Simulation summary

compound & theory & E$_{rel}$ (start = 0) [eV] \\
\hline
Si: the Si(001) surface with 1 Ge, 1 O, 1 Si and 3 H added, structure cb1b82 & r²SCAN & -0.28 \\